We ran ωB97M(2) with measured sublimation enthalpies on the reaction Cu(hfac)(vtms)(g) + 5/2 H2(g) + 4 O2(g) → Cu(s) + vtms(g) + 5 CO2(g) + 6 HF(g) (hfac: hexafluoroacetylacetonate, vtms: vinyltrimethylsilane, SiC5H12) (remark: the same calculation in ωB97M-V missed its lab check) and found that its reaction enthalpy at 298 K is -20.01 eV.
When the reaction MoO2(acac)2(g) + 3 HCOOH(g) → Mo(s) + 2 CH2CCHC(CH2)OH(g) + 3 CO2(g) + 4 H2O(g) (acac: acetylacetonate) is calculated with ωB97M-V with measured sublimation enthalpies (remark: this method missed its lab check), the reaction enthalpy at 298 K is 3.32 eV.
When the reaction Ni(dmap)2(g) + 2 Al(CH3)3(g) → Ni(s) + 2 Al(dmap)(CH3)2(g) + C2H2(g) + 2 H2(g) (dmap: 1-dimethylamino-2-propoxide) is calculated with CCSD(T) with measured sublimation enthalpies, the reaction enthalpy at 298 K is -1.02 eV.
When the reaction WCl5(g) + 5/2 chd(g) → W(s) + 5/2 C6H6(g) + 5 HCl(g) (chd: 1,3-cyclohexadiene) is calculated with CCSD(T) with measured sublimation enthalpies, the reaction enthalpy at 298 K is -0.68 eV.
We ran CCSD(T) with measured sublimation enthalpies and rev-vdW-DF2's formation energy of the solid on the reaction 5 MoOCl4(g) + 4 Si2Cl6(g) + 17 H2(g) → Mo5Si3(s) + 5 SiCl4(g) + 24 HCl(g) + 5 H2O(g) and found that its reaction enthalpy at 298 K is -5.66 eV.
When the reaction Sc(MeCp)3(g) + SiH3Cl(g) → ScSi(s) + 3 cyclo[C(CH2)CHCHCHCH](g) + 5/2 H2(g) + HCl(g) is calculated with CCSD(T) with measured sublimation enthalpies and rev-vdW-DF2's formation energy of the solid, the reaction enthalpy at 298 K is 6.00 eV.
When the reaction Ir(C2H4)2(acac)(g) → Ir(s) + 13/4 C2H4(g) + 2 CO(g) + 1/2 CH4(g) (acac: acetylacetonate) is calculated with ωB97M(2) with measured sublimation enthalpies (remark: the same calculation in ωB97M-V missed its lab check), the reaction enthalpy at 298 K is 2.25 eV.
When the conversion of 5 gaseous Ti(CH3CH(CH3)O)4 and 9 gaseous SiH2Cl2 into solid Ti5Si3, 6 gaseous SiHCl3, 20 gaseous CH3C(CH3)O and 16 gaseous H2 is calculated with ωB97M-V with measured sublimation enthalpies and rev-vdW-DF2's formation energy of the solid (remark: this method missed its lab check), the reaction enthalpy at 298 K is 23.11 eV.
We ran CCSD(T) with measured sublimation enthalpies and rev-vdW-DF2's formation energy of the solid on the reaction TiCpCl3(g) + 7/4 Si2H6(g) → TiSi2(s) + 3/2 SiCl2(g) + 5/2 C2H2(g) + 21/4 H2(g) and found that its reaction enthalpy at 298 K is 6.57 eV.
We ran ωB97M(2) with measured sublimation enthalpies on the reaction Ru(chd)(CO)3(g) + 3 H2O(g) → Ru(s) + C6H6(g) + 3 CO2(g) + 4 H2(g) (chd: 1,3-cyclohexadiene) (remark: the same calculation in ωB97M-V missed its lab check) and found that its reaction enthalpy at 298 K is 0.67 eV.
We ran CCSD(T) with measured sublimation enthalpies and rev-vdW-DF2's formation energy of the solid on the overall deposition reaction RhF6(g) + 5/2 SiH2Cl2(g) → RhSi(s) + 3/2 SiF4(g) + 5 HCl(g) and found that its reaction enthalpy at 298 K is -16.91 eV.
When the reaction Ni(CH2CHCH2)2(gas) + 4 SiH2I2(gas) ⟶ NiSi2(solid) + 2 SiI4(gas) + 2 CH3CHCH2(gas) + 3 H2(gas) is calculated with ωB97M-V with measured sublimation enthalpies and rev-vdW-DF2's formation energy of the solid (remark: this method missed its lab check), the reaction enthalpy at 298 K is -3.53 eV.
When the reaction NiCp(NO)(g) + SiH4(g) → NiSi(s) + 4/5 CpH(g) + CO(g) + 3/5 H2(g) + NH3(g) is calculated with ωB97M(2) with measured sublimation enthalpies and rev-vdW-DF2's formation energy of the solid (remark: the same calculation in ωB97M-V missed its lab check), the reaction enthalpy at 298 K is -2.79 eV.
When the reaction MoH2Cp2(g) + 4 SiHCl3(g) → MoSi2(s) + 2 SiCl4(g) + 5 C2H2(g) + H2(g) + 4 HCl(g) is calculated with ωB97M-V with measured sublimation enthalpies and rev-vdW-DF2's formation energy of the solid (remark: this method missed its lab check), the reaction enthalpy at 298 K is 10.77 eV.
We ran CCSD(T) with measured sublimation enthalpies and rev-vdW-DF2's formation energy of the solid on the reaction 3 Al(CH3CH(CH2)CH3)3(g) + Cu(P(CH3)3)Cp(g) → CuAl2(s) + Al(CH3CH(CH2)CH3)2Cp(g) + 7 CH3C(CH2)CH3(g) + P(CH3)3(g) + 7/2 H2(g) and found that its reaction enthalpy at 298 K is 3.88 eV.
When the reaction Ti(N(CH3)2)4(g) + SiH3CH3(g) → TiSi(s) + 4 CH3NCH2(g) + 3 H2(g) + CH4(g) is calculated with ωB97M-V with measured sublimation enthalpies and rev-vdW-DF2's formation energy of the solid (remark: this method missed its lab check), the reaction enthalpy at 298 K is 3.45 eV.